With one-shot HSE06 on r2SCAN+rVV10 orbitals and geometries, we obtain for a substrate-free Hf0.5Zr0.5O2 film 12 cation layers thick, cut parallel to the (011) plane of the monoclinic P21/c crystal (alternately stacked hafnium and zirconium planes, uncoated) (remark: this method missed its lab check; the k-mesh can miss a band edge) an ionization energy (IE) from the bulk VBM to the mean vacuum level of the two faces of 7.04 eV.
With HSE06 on r2SCAN+rVV10 geometries, we obtain for layered hexagonal (held flat) GaN (clamped to the wurtzite phase's (0001) plane at -3% biaxial strain) (remark: not checked against measurements) a valence-band maximum (VBM) position vs. that of the WZ film, with energies lined up at the anions of -0.28 eV and an E_CBM − E_CBM(wurtzite film), aligned at the anions of -0.80 eV.
With r2SCAN+rVV10, we obtain for tetragonal-phase HfO2 with space group P42/nmc (in-plane lattice fixed to the polar phase's (001) plane at 0% biaxial strain, most stable orientation of this phase) (remark: this method missed its lab check; functionals disagree widely) a mean static dielectric constant at fixed strain of 88.1, a strain-clamped static relative permittivity normal to the film, fourfold axis perpendicular to the film normal of 127.6, a minimum principal static dielectric constant (clamped, constant strain) of 16.6, an intermediate principal static dielectric constant (strain-clamped) of 120.1 and a highest principal static k value at fixed strain of 127.6.
With r2SCAN, we obtain for an O atom (bonded to 1 In, 1 Ga and 1 Zn; 3.81 Å from the defect) at interstitial H (charge +1; as a hydroxyl; nearest metals Zn at 2.3 Å, Zn at 2.6 Å, Zn at 2.6 Å, Zn at 2.7 Å and Ga at 2.8 Å) in amorphous InGaZnO4 (remark: not checked against measurements; a learned potential made the glass; without the cell's charged background, about 0.2 eV higher per unit of positive charge; with the core hole its sign may differ) an initial-state oxygen 1s core-electron binding energy minus its mean value in the film without defects of -0.26 eV and an initial-state oxygen 1s core-electron binding energy minus that of the same atom without the defect of 0.02 eV.
Calculations on a perovskite (SrHfO3)_8 cell with 1 O missing and Ga occupying 2 of the Hf positions (lowest arrangement found, stress-free, space group Amm2, pseudocubic axes a ≤ b ≤ c, single domain at 0 K and fixed strain) with PBEsol (remark: the same calculation in r2SCAN+rVV10 missed its lab check; the cell is polar, so this may be a frozen ferroelectric's response; its symmetry isn't settled) yield a lowest principal static dielectric constant of 22.3, an intermediate principal value of the static permittivity tensor of 30.9 and a largest principal zero-frequency dielectric constant of 40.1.
Calculations on the first intermediate in the aqueous cleavage of the Si-O bond of Si(OSiH3)(OH)2-OSiH3 (a cluster model of SiO2) by HF with H3PO4 (3 further explicit waters, etchant at 1 mol/L, its parts already together, associative path; at this point: adduct) with ωB97M-V/SMD//B3LYP-D4 yield a Si-O WBO (bond to leaving group) of 0.50, an intrinsic atomic orbital partial charge on the central silicon atom of 1.90 e, an intrinsic atomic orbital (IAO) charge of the departing oxygen of -0.99 e and a Wiberg bond index (WBI) for the new Si-F bond of 0.46.
Calculations on a hafnium dopant on a carbon site in 4H-CSi (4H crystal, +2 charged defects at 1E20 cm^-3, Hf relaxes away from the C h-site, interstitial-like with an adjacent vacancy, no scattering by free electrons or holes, at 300 K within the RTA) with HSE06 (partly with r2SCAN force constants) + T-matrix and Boltzmann transport (remark: the same calculation in r2SCAN missed its lab check on dopants that give free carriers; the defect's scattering is probably a little low; from a small supercell, whose images affect the defect strongly) yield a cut-off frequency below which phonon modes account for 50% of the lattice heat conduction of 2.1 THz and a phonon mean free path ℓ at which the normalised accumulated κ is 50% of 1300 nm.
With CCSD(T)//ωB97X-D3(BJ), we obtain for F atom elimination from InFBr2 upon gas-phase electron capture to leave the InBr2⁻ anion (remark: not checked against measurements) a 0 K thermochemical limit for the reaction of 1.15 eV.
Calculations on the dissociative (e,2e) reaction of gas-phase AlF2Cl leading to neutral AlF2 and the Cl⁺ ion with PBE0-D3(BJ)//ωB97X-D3(BJ) (remark: not checked against measurements) yield a 0 K thermochemical limit for the reaction of 17.82 eV.
With optB88-vdW//rev-vdW-DF2, we obtain for Cu(iPr-amd) adsorbed on Cu(111) (iPr-amd: N,N'-diisopropylacetamidinate) (remark: the same calculation in rev-vdW-DF2 missed its lab check on binding energies) a harmonic ΔG_ads at 200 °C, 10 Pa of -1.58 eV, a harmonic ΔG_ads at 300 °C, 10 Pa of -1.26 eV and a harmonic ΔG_ads at 400 °C, 10 Pa of -0.96 eV.
Calculations on a shorted MIM capacitor with a wurtzite Al0.75Sc0.25N(0001) dielectric and W(110) electrodes (8 cation layers thick, ordered alloy with zigzag minority-cation chains, bcc W strained to match the film, abrupt interfaces, single domain) with r2SCAN+rVV10 (remark: not checked against measurements) yield a principal strain ε_min of the electrode constrained to the film lattice (negative if compressive) of -6.7 % and an electrode ε1 (higher principal value, matched to film, tensile +) of -0.5 %.
With PBEsol, we obtain for the silver adatom on graphene (before reaction with the surface) (remark: the same calculation in r2SCAN+rVV10 missed its lab check) a single-atom adsorption strength relative to the gas-phase atom (higher = more strongly bound) of 0.10 eV.